DFT results

Calculations on the O atom (of those within 4 Å) whose 1s level changes most at an O vacancy holding one H (charge -1; with two electrons trapped on metals) in amorphous mixed oxide of indium, gallium and zinc in the atomic proportions 1:2:1 with r2SCAN ΔSCF (remark: not checked against measurements; a learned potential made the glass; some sites may ionize in a larger cell; some sites aren't minima in HSE06; some sites include a lasting rearrangement of the glass; most sites are probably less stable than at charge +1) yield an O 1s binding energy shift scatter (1σ, 28 sites) of 0.42 eV. Calculations on a hydroxyl's O at interstitial H (charge +1) in non-crystalline In-Zn oxide of metal composition In:Zn = 1:5 with r2SCAN ΔSCF (remark: a learned potential made the glass; some sites include a lasting rearrangement of the glass) yield an O 1s binding energy shift scatter (1σ, 27 sites) of 0.38 eV. Calculations on a hydroxyl's O at interstitial H (charge -1; with two electrons trapped on metals) in non-crystalline Ga-Zn oxide of metal composition Ga:Zn = 1:2 with r2SCAN ΔSCF (remark: a learned potential made the glass; some sites may ionize in a larger cell; some sites aren't minima in HSE06; most sites include a lasting rearrangement of the glass; most sites are probably less stable than at charge +1) yield an O 1s binding energy shift scatter (1σ, 32 sites) of 0.55 eV.